Calculated properties

Q: What does r2SCAN+rVV10 give for the (100) surface of orthorhombic Au1 La1 S1 Sr1 Te2 (Cmcm, no. 63) (top layer Au1 La1 S1 Sr1 Te2, then Au1 La1 S1 Sr1 Te2, from the bulk band edges)?
A: The electron affinity is 3.4 eV.